DFT results

At the WC level, a neutral gold-site vacancy (12-fold site) in LaAu9Zn3 (space group P-1, #2) (cell size N_atoms = 26) shows a N(E) within ~0.4 eV of EF of 0.341 states/eV per atom. At the HSE level, lithium substituting for copper (site 1 of 2) in AuCu3 (space group I4/mmm, #139) (1/24 substitution) shows a N(E) within ~0.4 eV of EF of 0.239 states/eV per atom. At the optB88-vdW level, a neutral sulfur-site vacancy in ScPd5S (space group P4/mmm, #123) (cell size N_atoms = 28) shows a N(E) within ~0.4 eV of EF of 0.391 states/eV per atom. According to BEEF-vdW, oxygen substituting for nitrogen in Ti2InN (space group R3m, #160) (1/7 substitution) (remark: doubtful: the average over energy may be far from the value at the Fermi level itself, and can even change the other way) has a N(E) within ~0.4 eV of EF of 0.548 states/eV per atom.